At the optB88-vdW//r2SCAN+rVV10 level, the reaction MoCl5 → MoCl4* + Cl* on clean copper (100) surface (simulation cell cross-section 1.01 nm²) (remark: r2SCAN+rVV10 missed its lab check on barriers; the saddle may be that of another motion) shows an activation barrier (from the adsorbed state) of 0.23 eV and a transition-state energy (relative to the separated reactants) of -3.01 eV.
At the ωB97M-V//r2SCAN+rVV10 level, the reaction O-H* + HfCp(NMe2)3 → O-Hf(C5H5)(NMe2)2* + HNMe2 (HfCp(NMe2)3 = (cyclopentadienyl)tris(dimethylamido)hafnium) at a full inhibitor layer of trimethoxy(phenyl)silane (bound by SiPh(OMe)3 + H* → SiC8H11O2* + CH4O; 2.5 per nm²), less one molecule per cell, on amorphous HfO2 with 6.7 OH/nm² (simulation cell cross-section 1.19 nm²) (remark: not checked against measurements; a surface atom is drawn up, over an unknown barrier; an unconfirmed saddle; one patch of a glass that a learned potential made; the reference layer relaxed to a lower form; the top may be a constrained point on the way into the layer) shows a transition-state energy (relative to the separated reactants) of 0.15 eV, an activation barrier (from the adsorbed state) of 1.41 eV and a shift of the transition-state energy by the inhibitor (inhibited less uninhibited surface, each at its best site) of 1.96 eV.
At the r2SCAN+rVV10 level, methoxo(methyl)bis(methylcyclopentadienyl)hafnium adsorbed on (101) face of α-cristobalite (SiO2) bearing 4.9 chlorine atoms per square nanometer (simulation cell cross-section 1.63 nm²) (remark: not checked against measurements) shows a molecular adsorption energy (negative if bound) of -0.63 eV.
At the transition-state theory on r2SCAN+rVV10 level, the reaction Hf(NMe2)4 → C8H23HfN4* + H* (by C-H scission; Hf(NMe2)4 = tetrakis(dimethylamido)hafnium) at a full inhibitor layer of butyltrihydroxysilane (bound by Si(nBu)(OH)3 → SiC4H11O3* + ½ H2; 5.1 per nm²) on clean ruthenium (0001) surface (surface cell area 1.57 nm², p = 10 Pa) (remark: not checked against measurements; from a constrained structure, not a true saddle; with estimated vibrations) shows a log10 of the prefactor of the reaction from the adsorbed state in s⁻¹ (250 °C) of 8.6 and a log10 of the rate constant of the reaction from the adsorbed state in s⁻¹ (250 °C) of -51.3.
At the rev-vdW-DF2//r2SCAN+rVV10 level, the reaction [C7H8N]* + Ru(EtCp)2 → EtCp* + [C7H8N]Ru(EtCp) (Ru(EtCp)2 = bis(ethylcyclopentadienyl)ruthenium) at a full inhibitor layer of p-toluidine (bound by toluidine → C7H8N* + ½ H2; 5.6 per nm²), less one molecule per cell, on bare TiN(100) (1.78 nm² cell) (remark: not checked against measurements; a surface atom is drawn up, over an unknown barrier; an inhibitor lifts off the surface, over an unknown barrier; from a constrained structure, not a true saddle; its electronic state is in doubt) shows a transition-state energy (relative to the separated reactants) of 6.60 eV and an activation barrier (from the adsorbed state) of 7.25 eV.
According to r2SCAN+rVV10, the reaction MoF6 → MoF5* + F* at a full inhibitor layer of aniline (bound by aniline → C6H6N* + ½ H2; 2.7 per nm²), less one molecule per cell, on bare W(110) (1.48 nm² cell) (remark: not checked against measurements; an unconfirmed saddle) has a transition-state energy (relative to the separated reactants) of -4.77 eV, an activation barrier (from the adsorbed state) of 0.08 eV and a shift of the transition-state energy by the inhibitor (inhibited less uninhibited surface, each at its best site) of -1.53 eV.
At the transition-state theory on optB88-vdW//r2SCAN+rVV10 level, the reaction O-H* + InMe3 → O-InMe2* + CH4 (InMe3 = trimethylindium) at a full inhibitor layer of (dimethylamino)trimethylsilane (bound by SiMe3(NMe2) + H* → SiC3H9* + C2H7N; 2.7 per nm²), less one molecule per cell, on amorphous Al2O3 with 7.2 OH per nm² (1.11 nm² cell, gas at 10 Pa) (remark: not checked against measurements; one patch of a glass that a learned potential made; the slab has a lower form; with estimated vibrations) shows a Arrhenius activation energy of the reaction from the adsorbed state (250 °C) of 0.83 eV, a log10 of the rate constant of the reaction from the adsorbed state in s⁻¹ (250 °C) of 5.2, a log10 of the reverse rate constant in s⁻¹ (250 °C) of -7.6, a Arrhenius activation energy of desorption of the gaseous product (250 °C) of 0.36 eV, a log10 of the rate constant of desorption of the gaseous product in s⁻¹ (250 °C) of 11.3 and a log10 of the reaction probability per collision (250 °C) of -1.9.